Calculated properties

When (cyclopentadienyl)tris(dimethylamido)hafnium adsorbed on a full inhibitor layer of butyl(dimethylamino)dimethylsilane (bound by SiMe2(nBu)(NMe2) + H* → SiC6H15* + C2H7N; 2.1 per nm²) on amorphous SiO₂ with 4.1 OH/nm² (cell footprint 1.45 nm²) is calculated with rev-vdW-DF2//r2SCAN+rVV10 (remark: not checked against measurements; one patch of a glass that a learned potential made; the slab has a lower form), the molecular adsorption energy (negative if bound) is -0.71 eV.